DFT results

NiPtW$_{6}$ [P4/mmm], Fe$_{Ni}$ center, site fraction 1/4 / BEEF-vdW / density of states within about 0.4 eV of the Fermi level: 0.849 states/eV per atom / spin polarisation near the Fermi level: -3.98 % / largest spin moment on one atom: 1.924 μB
As$_{3}$Ga$_{3}$Sc$_{10}$ [P$\bar{6}$2m] / r2SCAN-L (remark: doubtful: the average over energy may be far from the value at the Fermi level itself, and can even change the other way) / density of states within about 0.4 eV of the Fermi level: 0.693 states/eV per atom
ordered SnS$_{1.5}$Te$_{0.5}$ [P3m1] / HSE12s / density of states within about 0.4 eV of the Fermi level: 0.156 states/eV per atom
CoSi4 [I4/mmm], In substituting for Si, 1 in 20 / r2SCAN meta-GGA / density of states within about 0.4 eV of the Fermi level: 0.259 states/eV per atom
Cu$_{2}$RhZn$_{5}$ [C2/m], V$_{Rh}$ (q = 0) center, simulation box of 32 atoms / mTASK / density of states within about 0.4 eV of the Fermi level: 0.246 states/eV per atom
Mn$_{7}$P$_{4}$ [P$\bar{6}$m2] / r2SCAN meta-GGA / density of states within about 0.4 eV of the Fermi level: 0.508 states/eV per atom / spin polarisation near the Fermi level: -16.89 % / largest spin moment on one atom: 3.936 μB
2H-niobium(IV) sulfide [P6$_{3}$/mmc], Br$_{S}$ center, dopant: Br, 2.78% / rVV10 (remark: doubtful: the cells may differ in a second way, such as a distortion that only some of them made, so their differences needn't come from the stated change) / density of states within about 0.4 eV of the Fermi level: 0.688 states/eV per atom
AsPd$_{5}$V [P4/mmm], v$_{Pd}$ (q = 0) center (12-fold site), simulation box of 28 atoms / DFT (PBEsol) / density of states within about 0.4 eV of the Fermi level: 0.801 states/eV per atom / spin polarisation near the Fermi level: 57.91 % / largest spin moment on one atom: 1.567 μB
Ag3SnSe4 [Fmm2] / DFT-LDA / density of states within about 0.4 eV of the Fermi level: 0.519 states/eV per atom
IrMg$_{6}$ [Cmcm], C$_{i}$ (q = 0) center, simulation box of 42 atoms / DFT (PBEsol) / density of states within about 0.4 eV of the Fermi level: 0.428 states/eV per atom
NbNi2 [Fd-3m], Al substituting for Ni, 1 in 16 / r2SCAN+rVV10 / density of states within about 0.4 eV of the Fermi level: 1.290 states/eV per atom
UV$_{2}$ [Fd$\bar{3}$m] / DFT (PBEsol) (remark: doubtful: the average over energy may be far from the value at the Fermi level itself, and can even change the other way) / density of states within about 0.4 eV of the Fermi level: 1.745 states/eV per atom
Pd6HfGe4 [P-6m2] / rMS-RPBEl / density of states within about 0.4 eV of the Fermi level: 0.342 states/eV per atom
AgAu$_{2}$Pd$_{9}$ [P4/mmm] / HSE06 hybrid DFT / density of states within about 0.4 eV of the Fermi level: 0.763 states/eV per atom
half-Heusler NiSbTi, Sn$_{Sb}$ center, site fraction 1/8 / r2SCAN meta-GGA / density of states within about 0.4 eV of the Fermi level: 1.095 states/eV per atom
C$_{4}$LuMn$_{4}$Sc [F222] / DFT (PBEsol) / density of states within about 0.4 eV of the Fermi level: 0.711 states/eV per atom / highest zone-centre vibration of the computed cell: 845.3 cm⁻¹